First-principles data

crystal & case & theory & restoring force on the WF group at t = 175.04 fs [eV/Å] & restoring force on the WF group at t = 233.88 fs [eV/Å] \\
\hline
clean W(110) surface after addition of 4.7 F/nm² & recoil ejection of WF from the surface, whole WF group kicked away from the surface along its normal, ligands shared with neighbours included, 10 W-W, 1 W-F and 1 F-W surface bonds, W 1.52 Å below the topmost atom, 0.85 nm² slab cell at 0 K, single trajectory, 11.75 eV recoil & r2SCAN molecular dynamics & 1.36 & 0.55 \\